Calculated properties

WF6/In0.5Ga0.5As(110), clean surface, coverage 0.69 per nm², intact
functional: r²SCAN+rVV10
remark: the alloy is an ordered stand-in
minimum W-As distance between adsorbate W and surface As: 2.82 angstrom
maximum change in W–F bond length upon adsorption: 0.122 angstrom